Computed values

formula	symmetry	theory	cell volume per atom [Å³/atom]
NbCoNiAl	P4mm	DFT (PBE)	13.0